Ta_Si substitutional defect at the Σ5 (310)[001] symmetric tilt GB in CoSi$_{2}$ (fluorite), solute on the Si site 0.2 Å away from the interface plane, boundary area of 0.89 nm² per solute atom | DFT-r2SCAN (remark: not checked against measurements) | E$_{seg}$ vs. substitutional solute in bulk CoSi$_{2}$ (E$_{seg}$ < 0: segregation favored) -0.92 eV